Calculated properties

Formula  Space group  Method  Cohesive energy of the solid [eV/atom]
CuLi2KO2  I4/mmm  AFQMC  3.645